Calculated properties

We ran PBEsol on tetragonal InBP2 (P-4m2, tetragonal) and found that its density of states within about 0.2 eV of the Fermi level is 0.024 states/eV per atom, its shear modulus (Hill average) is 55.68 GPa, its Young's modulus (Hill average) is 141.1 GPa, its elastic constant C11 is 177.5 GPa, its elastic constant C12 is 39.37 GPa and its elastic constant C13 is 70.23 GPa. We ran PBEsol on triclinic Li2ZnTiH8 (P-1, triclinic) (-3% uniaxial strain along [001]) and found that its volume is 8.0 Å³ per atom. We ran PET-MAD-S 1.6 (machine-learned potential) on hexagonal Hf3Ru3As2P (P-6, hexagonal) (-3% biaxial strain in the (11-20) plane) and found that its energy relative to the unstrained cell is 30.71 meV/atom and its mean in-plane stress, positive in tension is -10.78 GPa. We ran PBE+D3(BJ) on Bi2O2Se (I4/mmm) (-2.4% uniaxial strain along [001]) and found that its energy relative to the unstrained cell is 3.900 meV/atom and its uniaxial stress, positive in tension is -2.680 GPa. When tetragonal SrAl2PbO6 (I-42m, tetragonal) is calculated with HSE06, the calculated band gap is 1.07 eV. We ran RPBE on orthorhombic Ta5CrC6 (Cmmm, orthorhombic) and found that its density of states within about 0.4 eV of the Fermi level is 0.317 states/eV per atom, its spin polarisation near the Fermi level is 0.35 % and its largest spin moment on one atom is 2.040 μB. When rhombohedral Ru4Mn3 (R3, rhombohedral) (at 10 GPa) is calculated with r2SCAN (remark: doubtful), the net moment is 1.01 μB per atom. We ran r2SCAN on monoclinic Ru3Al4 (Cm, monoclinic) (on the lattice of Co3Al4) and found that its calculated band gap is 0.00 eV. When tetragonal Ni9Al3C (P4/mmm, tetragonal) is calculated with PBE, the density is 7.121 g/cm³, the mean distance to the nearest neighbour is 2.238 Å, the lattice constant a is 3.708 Å, the lattice constant c is 10.54 Å and the mean distance from the Al site to its 12 nearest neighbours is 2.578 Å. We ran PBEsol on rhombohedral In4AlP2Sb3 (R3m, rhombohedral) (+2.25% biaxial strain in the (0001) plane, other dimensions held) and found that its mean distance to the nearest neighbour is 2.678 Å, its shortest distance from In to its first shell of neighbours is 2.554 Å and its longest distance from In to its first shell of neighbours is 2.829 Å. We ran WC on orthorhombic Mn2SnS4 (Cmmm, orthorhombic) (+1.2% biaxial strain in the (001) plane) (remark: doubtful) and found that its density of states within about 0.2 eV of the Fermi level is 0.069 states/eV per atom. When SiSn (I-4m2) is calculated with LAK, the density of states within about 0.2 eV of the Fermi level is 0.368 states/eV per atom and the mean Fermi velocity is 12.73 10⁵ m/s. When orthorhombic SiP2 (Pbam) (+4.5% shear strain between [010] and [001]) is calculated with PET-OMat-S+D3(BJ) (machine-learned potential), the energy relative to the unstrained cell is 2.111 meV/atom and the shear stress is 0.685 GPa. When monoclinic Ge2SSe3 (C2, monoclinic) (-1.6% uniaxial strain along [001]) is calculated with PBE, the calculated band gap is 1.70 eV. We ran rigid-ion Morse (force field) on MgZn3O4 (Pmm2) (+0.8% uniaxial strain along [100]) and found that its volume is 11.8 Å³ per atom. When orthorhombic Na6Cl5I (Cmmm, orthorhombic) is calculated with PBEsol (remark: doubtful), the hole mass (harmonic mean over directions) is 1.302 m_e. When cubic Cs4CdPb3Br12 (Im-3m, cubic) (+2.4% biaxial strain in the (001) plane, other dimensions held) is calculated with r2SCAN, the mean distance to the nearest neighbour is 3.160 Å, the shortest distance from Cs to its first shell of neighbours is 4.179 Å and the longest distance from Cs to its first shell of neighbours is 4.230 Å. We ran PBE0 on cubic Ca3AsSb (Pm-3m, cubic) (+2.4% uniaxial strain along [110]) and found that its calculated band gap is 1.53 eV. We ran PET-MAD-S 1.6 (machine-learned potential) on Nb4AsP3 (Cm) and found that its lowest optical phonon at the zone centre (negative if imaginary) is 153.0 cm⁻¹. When Au5Bi (R32) (+1.6% uniaxial strain along [1-100]) is calculated with PBE, the lattice constant a is 5.516 Å, the density is 16.49 g/cm³ and the mean transverse strain is -0.860 %. We ran PBE on tetragonal HgBa2Ca2Zn3O8 (P4/mmm, tetragonal) (+0.8% uniaxial strain along [100]) and found that its density of states within about 0.4 eV of the Fermi level is 0.126 states/eV per atom. When trigonal WMoSe4 (P-3m1, trigonal) is calculated with GFN1-xTB (tight binding), the volume is 19.3 Å³ per atom. We ran PBEsol on trigonal YScInN3 (P3m1, trigonal) and found that its lattice constant a is 3.322 Å, its lattice constant c is 7.950 Å, its density is 6.353 g/cm³ and its mean distance to the nearest neighbour is 2.306 Å. When KSnPBr2 (P-6m2) is calculated with PET-MAD-S 1.6 (machine-learned potential), the energy of formation is -0.82 eV per atom.